Within SevenNet-0 (machine-learned potential), Hf3O12Pb4Zr (space group I4mm) (remark: doubtful: the cell and its end members may not have kept one structure) is found to have a mixing energy relative to PbHfO3 and PbZrO3 in the P4mm structure of 0.714 meV/atom.